orthorhombic Ir2RhAl8 (001) (space group Immm, #71) (17.1 Å thick) was studied in PET-OMat-S (machine-learned potential), where its surface energy equals 1.69 J/m2.

The (110) surface of Tl4ZrTe4 (space group C2/m) (8.1 Å film) was studied in HSE06, where its surface energy equals 0.26 J/m2.

The (100) surface of BeCd2SeTe2 (space group I-4m2) (4.2 Å film) was studied in PBEsol, where its electron affinity equals 3.46 eV.

A neutral Zr vacancy (next to 6 Al, 7 Ni and 1 Pd) in Zr2PdNi3Al2 (space group P3m1) (32-atom cell) was studied in r2SCAN, where its mean outward shift of the defect site's first shell of neighbours equals -0.043 Å and its largest shift of a host atom equals 0.355 Å.

hexagonal Sc2AsTe (11-20) (space group P6_3/mmc, #194) (9.8 Å thick) was studied in LDA, where its work function equals 4.04 eV.

Within HSE06, tetragonal Cu8Ni4InSn3 (space group I4mm, #107) (remark: doubtful: it relaxed to a cell whose proportions differ from the given one's by over 8%) is found to have a density of states within about 0.4 eV of the Fermi level of 0.295 states/eV per atom.

A sheet of monoclinic Hf3S2Se3Te (space group Cm, #8) (1-layer-thick film) was studied in HSE06+D3, where its calculated smallest direct gap equals 1.006 eV.

Within HISS, tetragonal AgZnGa (110) (space group I4mm, #107) (12.2 Å thick) is found to have a work function of 4.34 eV.

Within r2SCAN, RhNi3Pt (space group Cm) is found to have a net magnetic moment of 0.75 μB/atom.

The S_As defect in tetragonal K2Ca2PAs (space group P4mm, #99) (substitution level 1/4) was studied in WC (remark: doubtful: it includes the strain energy of another functional's geometry), where its substitution energy equals -0.68 eV.

Within rev-vdW-DF2, the O_i^0 defect in hexagonal Sr4Mg3 (space group P6/mmm, #191) (calculated in a cell of 42 atoms) is found to have a density of states within about 0.4 eV of the Fermi level of 1.040 states/eV per atom.

Within MS-B86bl, monoclinic NbCrTe5 (100) (space group P2_1/m, #11) (8.8 Å thick) is found to have a density of states within about 0.2 eV of the Fermi level of 0.561 states/eV per atom, a spin polarisation near the Fermi level of 54.74 % and a largest spin moment on one atom of 2.730 μB.